* Ag2BaCeO4 [C2/m]: r2SCAN total magnetic moment per atom 0.00 Bohr magnetons per atom